Within WC, O_{i} (q = 0) in TiHfCN in R3m (periodic cell with 28 atoms) is found to have an electronic DOS in a window of about ±0.4 eV centered on the Fermi energy of 0.245 states/eV per atom. WNbSe2Te2 in P3m1 was studied in optB88-vdW, where its electronic DOS in a window of about ±0.4 eV centered on the Fermi energy equals 0.462 states/eV per atom. intermetallic W2AuAl5 in P4/mmm was studied in DFT (PBE), where its electronic DOS in a window of about ±0.4 eV centered on the Fermi energy equals 0.289 states/eV per atom. O_{N} (site 4 of 4) in hafnium titanium nitride (HfTi2N3) in P2/m (1 of 12 replaced) was studied in r2SCAN+rVV10, where its electronic DOS in a window of about ±0.4 eV centered on the Fermi energy equals 0.397 states/eV per atom. ZrTiNb in P-6m2 was studied in optB88-vdW, where its electronic DOS in a window of about ±0.4 eV centered on the Fermi energy equals 1.458 states/eV per atom. titanium cobalt silicide (TiCoSi) in Pnma was studied in DFT (PBE), where its electronic DOS in a window of about ±0.4 eV centered on the Fermi energy equals 0.791 states/eV per atom. Within DFT (PBEsol), titanium palladium silicide (Ti2Pd3Si2) in R3m is found to have an electronic DOS in a window of about ±0.4 eV centered on the Fermi energy of 0.456 states/eV per atom. Within DFT (PBEsol), intermetallic Co3Ir in Pm-3m is found to have an electronic DOS in a window of about ±0.4 eV centered on the Fermi energy of 1.525 states/eV per atom, a spin polarisation in the vicinity of the Fermi level of -6.96 % and a maximum site-projected spin moment of 1.087 μ_B. Within optB88-vdW, a neutral Ge vacancy (4-fold site) in CaBe2Ge2 in P4/nmm (30-atom cell) is found to have an electronic DOS in a window of about ±0.4 eV centered on the Fermi energy of 0.163 states/eV per atom. Within r2SCAN+rVV10, Fe2PtPd in Cmmm is found to have an electronic DOS in a window of about ±0.4 eV centered on the Fermi energy of 0.584 states/eV per atom, a spin polarisation in the vicinity of the Fermi level of -52.85 % and a maximum site-projected spin moment of 3.173 μ_B. intermetallic PtZnSn2 in P-3m1 was studied in DFT (PBE), where its electronic DOS in a window of about ±0.4 eV centered on the Fermi energy equals 0.430 states/eV per atom. Within GFN1-xTB (tight binding), V_{C} (q = 0) (site 2 of 3) in Si2CGe in Pm (periodic cell with 24 atoms) is found to have an electronic DOS in a window of about ±0.4 eV centered on the Fermi energy of 0.189 states/eV per atom. hafnium scandium boride (HfScB4) in Immm was studied in DFT (r2SCAN), where its electronic DOS in a window of about ±0.4 eV centered on the Fermi energy equals 0.179 states/eV per atom. Within DFT (PBEsol), C_{N} (site 3 of 3) in ordered Hf0.6Ti0.4N in Immm (10% C doping) is found to have an electronic DOS in a window of about ±0.4 eV centered on the Fermi energy of 0.357 states/eV per atom. Within DFT (PBE), Sn_{Al} (site 4 of 6) in intermetallic RuNiAl2 in P4mm (16.7% Sn doping) is found to have an electronic DOS in a window of about ±0.4 eV centered on the Fermi energy of 0.479 states/eV per atom. Within rev-vdW-DF2, P_{C} (next to 3 Si) in Sn4Si4C5Ge3 in Pm (10% P doping) (remark: doubtful: the cells may differ in a second way, such as a distortion that only some of them made, so their differences needn't come from the stated change) is found to have an electronic DOS in a window of about ±0.4 eV centered on the Fermi energy of 0.153 states/eV per atom.